r2SCAN predicts that Ga5CuO8 in F-43m, No. 216 has a magnetic moment per atom of 0.00 μB per atom.
r2SCAN predicts that the (01-12) surface of Mg5Ta3N8 in R-3m (remark: on the Mg3TaN4 side of (01−12), next to N and Ta) has a ΔE‡_diss(H2*, r²SCAN) of 0.37 eV, a r2SCAN activation energy for H2 dissociation from the gas phase of 0.295 eV, a final-state energy for H2 dissociation onto adjacent sites (r2SCAN) of -0.51 eV and a r2SCAN TS energy for H2 dissociation relative to the gas-phase molecule and clean surface of 0.30 eV.
r2SCAN gives Zn8OsGe7As12P4 in P1, No. 1 a calculated density of 5.36 g/cm³, an E_compound − E_competing phases of 75 meV per atom and a cohesive energy of 3.16 eV atom⁻¹.
r2SCAN gives NiFeTi4 in F-43m, No. 216 an enthalpy of formation of -0.21 eV atom⁻¹.
HSE06 predicts that MgB9N in R-3m, No. 166 has a computed Eg (direct) of 2.45 eV, a calculated density of 2.62 g/cm³ and an E_compound − E_competing phases of -64 meV per atom. When MgB9N (R-3m) is measured, the density is 2.57 g/cm³ (trigonal, X-ray density from lattice parameters).
r2SCAN gives FePd4 in I4/m a lowest energy change on exchanging the positions of two dissimilar atoms of -0.11 eV.
r2SCAN gives the (001) surface of Pd16B3 in C2/c a specific surface energy of 1.63 J m⁻².
r2SCAN predicts that the (10-1) Co3Ni2O8 surface in C2/m, No. 12 has a specific surface energy of 1.11 J m⁻².